Simulation summary

formula  symmetry  method  computed electronic band gap [eV]
trigonal Ga1 In1 Se1 Te1  P3m1, No. 156  optB88-vdW  0.3